According to r2SCAN+rVV10, orthorhombic Si2Te (space group Pmmn, No. 59) has a bulk modulus B of 37 GPa. According to hybrid DFT (HSE06), tetragonal Sn2GeO6 (space group P42/mnm, No. 136) has a computed E_gap of 3.02 eV. At the the study of doping limits (r2SCAN+rVV10, against HSE06's band edges) level, Sn2Sb2Te5 (space group P-3m1) shows an n-type doping limit below the conduction band minimum of 0.50 eV and an E_pin(p-type) − E_VBM of -0.27 eV. At the DFT (r2SCAN) level, tetragonal Hg2CdZnS4(102) (space group I-42m, No. 121) shows a surface formation energy of 0.36 J/m^2. At the optB86b-vdW level, tetragonal Ti3Te2 (space group I4/mmm, No. 139) shows a total magnetic moment per atom of 0.00 μB per atom. According to r2SCAN+U, orthorhombic Li2Mn2Si2O7 (space group Ama2, No. 40) has a D_calc of 3.43 g/cc and an energy relative to competing phases of 32 meV/atom. According to hybrid DFT (HSE06), Na2SnSe3 (space group Cc) has a computed E_gap of 2.10 eV. According to a search for surface states (r2SCAN), wurtzite-stannite Cu2CdGeS4 (space group Pmn21) has a computed extension of empty surface states into the gap from the conduction band edge of 0.00 eV, a computed extension of filled surface states into the gap from the valence band edge of 0.00 eV and a computed portion of the bandgap spanned by surface states of 0.00 eV. At the r2SCANh level, triclinic Ag16Cd8RhSi7O32 (space group P1, No. 1) shows a V/N of 13.2 A^3/atom. At the r2SCAN+rVV10 level, monoclinic Sc2V2C3 (space group C2/m, No. 12) shows a formation enthalpy of -0.68 eV atom⁻¹. According to DFT (r2SCAN), the (110) surface of MnZn (space group Fd-3m) (remark: on (110), O next to Mn, H to Mn and Zn) has a r2SCAN energy of H2O fragments coadsorbed on neighboring sites of -1.13 eV. According to DFT (r2SCAN), Lu3SbO7 (space group Cmcm) has a D_calc of 9.08 g/cc, an energy relative to competing phases of -27 meV/atom and a cohesive energy of 6.42 eV atom⁻¹. According to the study of adsorption in HSE06+D4 (starting from r2SCAN's structures), the (131) surface of MgZr5N6 (space group C2/m) has a hydrogen adsorption energy E_ads at the HSE06-D4 level of -0.28 eV, a sulfur adsorption energy E_ads at the HSE06-D4 level of -1.58 eV and an E_ads(H) − E_ads(S) (HSE06+D4) of 1.30 eV. At the DFT (r2SCAN) level, tetragonal PrCo2Ge2 (space group I4/mmm, No. 139) shows a D_calc of 7.94 g/cc, an energy relative to competing phases of -28 meV/atom and a density of states at the Fermi level of 0.56 per eV per atom. At the G0W0 from r2SCAN, with the vacuum from r2SCAN level, monoclinic BaSr3Zr4O12(010) (space group Pm, No. 6) (remark: from the mean of two faces 1.8 eV apart) shows an E_vac − E_CBM (G0W0, most stable face) of 0.37 eV and a G0W0 ionization potential of the most stable surface of 6.07 eV. According to r2SCAN+U, rhombohedral Li16Mn7MoTe8O48 (space group R3, No. 146) has a modulus of elasticity in shear of 113 GPa and an elastic modulus (E) of 271 GPa.